r2SCAN+rVV10 with HSE06 band edges gives the I4/mcm AgAuF4(100)/Cmc21 SrBi2Ta2O9(100) heterointerface a valence offset (film less substrate) of 0.52 eV and a conduction offset (film less substrate) of -0.91 eV. r2SCAN+rVV10 gives Pm-3m TiRe(111) on Fm-3m Ni(111) a work of separation of 4.58 J/m², a shortest distance across of 2.43 Å and a contact potential of -0.53 eV. r2SCAN+rVV10 gives Cmmm Ta5B6(010) on F-43m AlAs(110) a shortest distance across of 2.01 Å. DFT-r2SCAN predicts that amorphous Zn0.8Ta0.2O1.3 on monolayer WS2 (remark: a learned potential made the glass; this method failed its lab check) has an insulator density of 6.205 g/cm³ and an insulator's optical permittivity of 3.961. r2SCAN+rVV10 with HSE06 band edges gives the R-3m KBiS2(10-14)/I-42d SiO2(100) heterointerface a valence offset (film less substrate) of 3.79 eV. r2SCAN+rVV10 predicts that R-3m RbSmSe2(10-14) on R-3m RbTmS2(10-11) has a work of separation of 0.32 J/m², a shortest distance across of 3.02 Å and an interface dipole of 0.74 eV. r2SCAN+rVV10 with HSE06 band edges gives the R-3m SrNiF6(11-20)/P63/mmc MoSe2(0001) heterointerface a valence offset (film less substrate) of -3.13 eV and a conduction offset (film less substrate) of -0.70 eV. r2SCAN with HSE06 band edges gives Al3Zr on amorphous HfO2 (remark: a learned potential made the glass; doubtful) a hole barrier of 4.418 eV. r2SCAN+rVV10 predicts that Co(0001) on WO3(010) (remark: this method failed a lab check: a work of adhesion's change between two substrates) has a work of separation of 1.00 J/m², a work of adhesion (at most twice the metal's surface energy) of 1.00 J/m² and a contact angle of 127 degrees. r2SCAN+rVV10 gives P63/mmc Mo2GaC(0001) on Cc Cu2GeSe3(010) a shortest distance across of 2.50 Å and an interface dipole of 0.18 eV. r2SCAN+rVV10 with HSE06 band edges predicts that the Fm-3m K2SnCl6(110)/R-3m B(11-20) heterointerface has a valence offset (film less substrate) of -3.87 eV and a conduction offset (film less substrate) of -2.22 eV. r2SCAN+rVV10 predicts that monolayer ZrS2 on Nb(110) has a unrelaxed work of separation of 2.902 J/m², a spacing of 1.872 Å, a work function of the contact of 4.649 eV and a change of vacuum level on adding the sheet of 0.600 eV. r2SCAN+rVV10 gives Pbca PdS2(001) on Fd-3m Ge(100) a work of separation of 0.96 J/m², a shortest distance across of 2.50 Å and an interface dipole of 0.49 eV. r2SCAN+rVV10 with HSE06 band edges predicts that a vertical MoSe2/antimonene heterostructure of monolayers has an electron barrier from the lower sheet into the upper of -0.356 eV. r2SCAN with HSE06 band edges gives HfO2 covered by crystalline Ir3Be, interfacial oxygen 7 nm⁻² (remark: a learned potential made the glass; doubtful) a hole barrier of 2.431 eV. DFT-r2SCAN predicts that Ti3Pt on amorphous HfO2 (remark: a learned potential made the glass) has a work function of the parted electrode of 3.598 eV and a unrelaxed work of separation of 3.593 J/m². HSE06 + spin-orbit coupling gives a GaSb/In0.375Al0.625As0.5Sb0.5 heterostructure (substrate: GaSb(001)) an electron barrier from the first layer into the second of 0.120 eV, a hole barrier from the first layer into the second of 0.482 eV, a computed first layer's gap of 0.589 eV and a computed second layer's gap of 1.191 eV. DFT-r2SCAN predicts that substitutional S on the Si site at the TiSi(010)/Si(110) interface (incorporated dose: 0.8x10^14 at/cm2) (remark: an idealized interface; this method failed its lab check) has a shift of the electron barrier (doped less clean) of -0.01 eV. r2SCAN+rVV10 with HSE06 band edges gives P21/m TaSe3(001) on I4/mmm Sr2TiO4(110) (remark: this method failed a lab check: a barrier's change between two metals on one substrate) an electron barrier of 1.70 eV and a hole barrier of 1.83 eV. DFT-r2SCAN gives Al2O3 covered by NbNi (remark: a learned potential made the glass; this method failed a lab check: effective work function on HfO₂) an effective work function of 3.897 eV. r2SCAN+rVV10 with HSE06 band edges gives the F-43m GaAs(110)/R-3c RhF3(10-14) heterointerface a valence offset (film less substrate) of 1.11 eV and a conduction offset (film less substrate) of -0.79 eV. r2SCAN with hybrid band edges gives Al0.8Be0.2O1.4/4H-SiC (remark: a learned potential made the glass) a hole barrier of 2.979 eV. r2SCAN+rVV10 gives P-3m1 Mg(OH)2(0001) on Fm-3m Rh(111) (remark: this method missed its lab check) a static permittivity of the film's bulk crystal along the normal of 4.10 and an electronic permittivity of the film's bulk crystal along the normal of 2.56. a dielectric-dependent hybrid + spin-orbit coupling gives β-Al0.5In0.25Ga1.25O3/β-Al0.5Ga1.5O3 on β-Ga2O3(001) an electron barrier from the first layer into the second of 0.204 eV, a computed first layer's gap of 5.159 eV and a computed second layer's gap of 5.391 eV.